First-principles data

At the DFT (LDA) level, Al substituting for Zn in Au7Zn (Fm-3m) (1 in 4) shows a density of states within about 0.4 eV of the Fermi level of 0.310 states/eV per atom. At the OFR2 level, Ti24Al8C15P (P3m1) shows a density of states within about 0.4 eV of the Fermi level of 0.330 states/eV per atom. At the DFT-r2SCAN level, the Fe-Co-Ni compound Fe6CoNi5 (P4/mmm, tetragonal) shows a density of states within about 0.4 eV of the Fermi level of 0.718 states/eV per atom, a spin polarisation near the Fermi level of -63.56 % and a largest spin moment on one atom of 2.997 μB. According to rVV10, Nb3W9S16Cl2Te6 (Cm, monoclinic) (far configuration) has a density of states within about 0.4 eV of the Fermi level of 0.249 states/eV per atom.